Simulation summary

CuInTiS₃ (space group Cmcm) / r2SCAN+rVV10 / E_form -0.95 eV per atom
ZnBeS₂ (space group I4̄2d), P-for-S substitution (P_S) / r2SCAN, against HSE06's band edges / EA − EV of the dopant 1.34 eV / depth of the defect's deepest level from the nearer band edge 1.34 eV
Bi₂₅VO₄₀ (space group C2) / r2SCAN meta-GGA / volumetric mass density 9.00 g/cc / E_compound − E_competing phases 3 meV atom⁻¹ / cohesive energy 4.02 eV per atom
Be₂SnO₄ (space group R3̄) / r2SCAN meta-GGA / mean atomic volume 10.4 A^3/atom
La₅Ni₂PtGa₂Si₃BrF (space group P3m1) / r2SCAN+rVV10 / mean atomic volume 21.9 A^3/atom
SnGeF6 (space group R-3), no spin / r2SCAN meta-GGA / mean atomic volume 15.4 A^3/atom
Al₂Si₃₄C₃₅O (space group Amm2) / HSEsol / volumetric mass density 3.26 g/cc / E_compound − E_competing phases 29 meV atom⁻¹
Li₆Nb₅WOF₃₅ (space group P1) / optB86b-vdW / magnetization M 0.00 μB/atom
La₂GaAlO₆ (space group R3̄) / PBE0 / computed minimum direct band gap 6.70 eV / computed band gap with SOC 6.63 eV / volumetric mass density 6.92 g/cc
Ca₅(HAsO₄)₂(AsO₄)₂·4H₂O (space group C2/c) / r2SCAN meta-GGA / volumetric mass density 2.99 g/cc / E_compound − E_competing phases 0 meV atom⁻¹ / cohesive energy 4.50 eV per atom; vs measured: density = 3 g/cm³ (sainfeldite, X-ray density from cell)
Ir3In6Te (space group Fmm2) / r2SCAN meta-GGA / mean atomic volume 21.0 A^3/atom
ZnGaAlO4 (space group P4122) / r2SCAN meta-GGA / computed VBM–CBM gap 3.95 eV